* gallium nitride (GaN), beryllium in an interstitial position paired with manganese replacing gallium (Be$_{i}$–Mn$_{Ga}$), charge +1, spin 5/2, about Cs symmetry, nucleus: Ga with 4 N at 1.91 to 1.96 Å, 3.18 Å from the atom with the most spin, mean of 2 alike: r2SCAN on HSE06 geometries nuclear quadrupole coupling constant (NQCC) of gallium-69 9.49 MHz, atomic spin population (Voronoi partitioning) 0.010 electrons